{"compound": "cleavage of the Si–Si bond in the Si cluster model Si(OH)3-SiH3 by HF in water", "system": "1 further explicit water, etchant at 1 mol/L, associative path", "method": "B3LYP-D4/C-PCM", "remark": "this method missed its lab check", "free energy difference at 25 °C between the two points that fix the ωB97M-V barrier (upper minus lower) [kJ mol⁻¹]": 120.7}
{"compound": "gas-phase dissociation HNsBu2⁺ → CH3CH2CH(CH3)NH⁺ (rearranged) + CH3CHCH2CH3", "system": "parent molecule: di-sec-butylamine", "method": "ωB97M-V//ωB97X-D3(BJ)", "remark": "not checked against measurements", "ΔE of dissociation at 0 K [eV]": 0.49}